Calculations on Lu₂PbPd₂ [P4/mbm, no. 127] with r2SCAN (remark: doubtful: it includes the strain energy of another functional's geometry) yield a formation energy of -0.87 eV/atom.
Calculations on MoNbPt₄W₆ [Pm, no. 6] ((010)-plane biaxial strain: +2%) with SevenNet-l3i5 (machine-learned potential) yield a volume of 16.4 Å³/atom.
With PBE, we obtain for WTiS2Te2 [P-6m2] a theoretical band gap of 0.00 eV.
With LDA, we obtain for MoO₆Te [Pmm2, no. 25] (at p = 3 GPa) (remark: doubtful) a density of states within about 0.2 eV of the Fermi level of 0.153 states/eV per atom.